DFT results

1. Si dangling bond back-bonded to three Si atoms near the SiO2/Si(001) interface (model 3), 0.8 Å into the Si from interface 2, total charge 0, reaction: Si• + HCl → Si-Cl + H: DFT (r2SCAN) (remark: one path at one site in one model; the start was held apart, and is no minimum; the released atom ends up bonded, not free; may include a change elsewhere in the stack; not checked against measurements) activation energy of the forward reaction 0.51 eV, energy of reaction (final minus initial state) -0.60 eV
2. near-interface Si dangling bond with three Si back-bonds at HfSiO4/Si(001), 0.5 Å into the Si from interface 2, the lower (001) face of Si against HfSiO4, total charge 0, reaction: Si• + H2O → Si-OH + H: RPBE (remark: one path at one site in one model; the released atom ends up bonded, not free; an end point may not be fully relaxed; more than one step, with one saddle converged; the path dips below its start; not checked against measurements) activation energy of the forward reaction 0.90 eV
3. a Ge dangling bond (backed by two Si and one Ge) near the interface of SiO2 on relaxed Si0.5Ge0.5(001), 0.5 Å into the Si0.5Ge0.5 from interface 2, total charge 0, reaction: Ge-H + HF → Ge-F + H2: DFT (r2SCAN) (remark: one path at one site in one model; not checked against measurements) activation energy of the forward reaction 1.45 eV
4. V_O defect in the interface region of GeO2 on Ge(001), 2.1 Å into the amorphous GeO2 from interface 1, total charge 0, reaction: Ge-Ge + HF → Ge-F + H-Ge: DFT (r2SCAN) (remark: one path at one site in one model; the reactants have a lower arrangement; not checked against measurements) activation energy of the forward reaction 2.01 eV, energy of reaction (final minus initial state) 0.42 eV
5. C adatom dangling bond above a second-layer C, backed by three Si, near the SiO2/4H-SiC interface on the polar faces, 0.5 Å into the amorphous SiO2 from interface 1, the Si face, (0001), of 4H-SiC against SiO2, total charge 0, reaction: C• + HF → C-F + H: DFT (r2SCAN) (remark: one path at one site in one model; a route with other bond changes is lower; the released atom ends up bonded, not free; an end point may not be fully relaxed; more than one step, with one saddle converged; the path dips below its start; not checked against measurements) activation energy of the forward reaction 1.54 eV
6. near-interface Si-O bond (regular, non-defective) in SiO2 on polar-face Al0.25Ga0.75N, 1.6 Å into the amorphous SiO2 from interface 1, the metal face, (0001), of Al0.25Ga0.75N against SiO2, total charge 0, reaction: Si-O + H2O → Si-OH + H-O: r2SCAN+rVV10 (remark: one path at one site in one model; may include a change elsewhere in the stack; not checked against measurements) activation energy of the forward reaction 1.82 eV, reverse energy barrier 3.04 eV, energy of reaction (final minus initial state) -1.22 eV
7. near-interface Ga-O bond (regular, non-defective) in SiO2 on polar-face GaN, 0.0 Å into the GaN from interface 1, the Ga face, (0001), of GaN against SiO2, total charge 0, reaction: among the atoms of Ga-O + HF, a step that breaks Ga-O, Ga-F and O-H and forms Ga-F, Ga-O and O-H: DFT (r2SCAN) (remark: one path at one site in one model; a more direct path may be much lower; may include a change elsewhere in the stack; not checked against measurements) activation energy of the forward reaction 0.47 eV, reverse energy barrier 1.13 eV